{"compound": "WNi3Zn2(110)", "space_group": "#123", "system": "7.5 Å thick", "method": "DFT (PBEsol)", "DOS within ~0.2 eV of E_F [states/eV per atom]": 0.698}
{"compound": "Ba2IrNiZn6(11-20)", "space_group": "#166", "system": "13.2 Å thick", "method": "HISS", "DOS within ~0.2 eV of E_F [states/eV per atom]": 0.320}
{"compound": "IrRhPd(10-10)", "space_group": "#164", "system": "4.7 Å thick", "method": "HSE06 hybrid DFT", "DOS within ~0.2 eV of E_F [states/eV per atom]": 0.877}
{"compound": "CuBr2", "space_group": "C2/m", "system": "sheet, 3 layers", "method": "r2SCAN+rVV10", "DOS within ~0.2 eV of E_F [states/eV per atom]": 0.735}
{"compound": "GaGe2Bi", "system": "(110) surface slab, roughly 8 angstroms thick", "method": "MS-B86bl", "DOS within ~0.2 eV of E_F [states/eV per atom]": 0.190}
{"compound": "Ti3Ni3Ge2Si(10-10)", "space_group": "#189", "system": "16.0 Å thick", "method": "r2SCAN meta-GGA", "DOS within ~0.2 eV of E_F [states/eV per atom]": 0.748}
{"compound": "Ca2PdIn(110)", "space_group": "#123", "system": "5.0 Å thick", "method": "r2SCAN meta-GGA", "DOS within ~0.2 eV of E_F [states/eV per atom]": 0.420}
{"compound": "VCr2", "space_group": "Cmcm", "method": "r2SCAN-L", "DOS within ~0.2 eV of E_F [states/eV per atom]": 0.547}
{"compound": "PdAg2(001)", "space_group": "#62", "system": "9.1 Å thick", "method": "r2SCAN meta-GGA", "DOS within ~0.2 eV of E_F [states/eV per atom]": 0.310}
{"compound": "TiPt2Zn2(001)", "space_group": "#12", "system": "8.8 Å thick", "method": "HSE06 hybrid DFT", "DOS within ~0.2 eV of E_F [states/eV per atom]": 0.313}
{"compound": "BaCu2Si", "space_group": "P63/mmc", "method": "r2SCAN+SOC", "DOS within ~0.2 eV of E_F [states/eV per atom]": 0.364}
{"compound": "Hf2PtAu", "space_group": "#11", "method": "BEEF-vdW", "DOS within ~0.2 eV of E_F [states/eV per atom]": 0.671}